Simulation summary

Calculations on hexagonal Mg2Cr2S5 (space group P-6m2, no. 187) with r²SCAN+rVV10 yield a theoretical density of 3.12 g/cm3, an energy relative to competing phases of 191 meV/atom and an atomization energy per atom of 4.11 eV atom⁻¹.